Simulation summary

| formula | symmetry | case | theory | result |
|---|---|---|---|---|
| Ba<sub>3</sub>In<sub>2</sub>O<sub>6</sub> (barium indium oxide) | I4/mmm | - | SCAN | computed smallest direct gap 1.885 eV |
| NbMoN<sub>2</sub> (niobium molybdenum nitride) | P-6m2 | at the lattice parameters of HfMoN<sub>2</sub> | DFT-PBE | density of states within about 0.2 eV of the Fermi level 0.511 states/eV per atom; mean Fermi velocity 3.553 10⁵ m/s |